First-principles data

zincblende aluminum monophosphide, Ti<sub>Al</sub> defect by hybrid DFT (HSE06) => distance from the Ti atom to its nearest neighbour, P (charge +1) 2.38 Å, displacement of the Ti atom from the lattice site (charge +1) 0.07 Å, distance from the Ti atom to its nearest neighbour, P (charge 0) 2.42 Å, displacement of the Ti atom from the lattice site (charge 0) 0.06 Å, distance from the Ti atom to its nearest neighbour, P (charge -1) 2.45 Å, displacement of the Ti atom from the lattice site (charge -1) 0.01 Å